- orthorhombic ZnAuCaSr (space group #38), (0 1 0)-oriented surface, 6.5 Å thick layer: PET-OMAD-S (machine-learned potential) E_surf 0.6 J m-2
- Zr3Ti3V4Si6 (space group Amm2), neutral V interstitial, 32-atom cell: PBEsol density of states N(E) averaged over approximately E_F ± 0.4 eV 0.624 states/eV per atom
- orthorhombic TiZr2O4 (space group #69): PBEsol (remark: doubtful) extinction coefficient at 589 nm 3.840
- Pd (space group R-3m), (0001) surface, 13.6 Å film: WC (remark: doubtful: it includes the strain energy of another functional's geometry) E_surf 1.6 J m-2; vs lab value: Pd (fcc, Fm-3m): mean surface energy 2.1 J/m²
- hexagonal ScFrSe2 (space group #194), (11-20)-oriented surface, 6.0 Å thick layer: vdW-DF2 conduction band minimum below the vacuum level 2.9 eV
- rhombohedral Nb2Ta2Hf (space group #166), (10-11)-oriented surface, 11.7 Å thick layer: HSE06 work function Φ 3.7 eV
- LaScP (space group I4/mmm), (100) surface, 8.3 Å film: HISS+SOC (remark: doubtful: it includes the strain energy of another functional's geometry) E_surf 1.0 J m-2
- tetragonal Ni2ScGe2 (space group #139), hafnium on the scandium site, site fraction 1/5: PBEsol density of states N(E) averaged over approximately E_F ± 0.4 eV 0.698 states/eV per atom
- rhombohedral Ti4HfC2N3 (space group #160), sulfur on the carbon site (next to 6 Ti), site fraction 1/8: r2SCAN lattice parameter along the a axis 3.099 Å, lattice parameter c 37.67 Å, average distance from the dopant site to its 6 nearest neighbors 2.342 Å, lattice volume change on a per-atom basis 2.393 %
- NiPd3, (0001) surface slab, thickness ~9 Å, Pt replacing the outermost Pd atoms: LDA (remark: doubtful) density of states N(E) averaged over approximately E_F ± 0.2 eV 2.013 states/eV per atom
- tetragonal Cu4PdPt5 (space group #123): PET-OMat-S (machine-learned potential) average volume per atom 14 A^3/atom
- In2Ga2Te5S (space group Cm): rev-vdW-DF2 median ħω of optical transitions 2.800 eV, energy of mixing ΔE_mix (reference states: InGaS3 and InGaTe3, both in space group Cmc21) 37.66 meV per atom
- monoclinic AlNi2Si2Ge (space group #4): WC density of states N(E) averaged over approximately E_F ± 0.4 eV 0.226 states/eV per atom
- trigonal ZnO (space group #156), neutral vacant oxygen site (site 1 of 6), 36 atoms/cell: r2SCAN mean radial shift ⟨Δr⟩ of the defect's first neighbours (negative if inward) -0.208 Å, max. displacement of host atoms 0.288 Å
- D1a Ni4W, (1 0 1)-oriented surface, 6.0 Å thick layer: r2SCAN+rVV10 density of states N(E) averaged over approximately E_F ± 0.2 eV 1.146 states/eV per atom
- rhombohedral ZrHfCS (space group #160), neutral vacant carbon site, 28 atoms/cell: r2SCAN mean radial shift ⟨Δr⟩ of the defect's first neighbours (negative if inward) 0.038 Å, max. displacement of host atoms 0.068 Å